DFT results

| Crystal | Symmetry | Functional | Shear modulus (Hill average) [GPa] | Young's modulus (Hill average) [GPa] | Elastic constant C11 [GPa] | Elastic constant C12 [GPa] | Elastic constant C13 [GPa] | Elastic constant C33 [GPa] |
|---|---|---|---|---|---|---|---|---|
| In₅NP₄ | I4̄ | PET-OMAD-S (machine-learned potential) | 33.01 | 86.25 | 110.3 | 51.25 | 60.37 | 103.3 |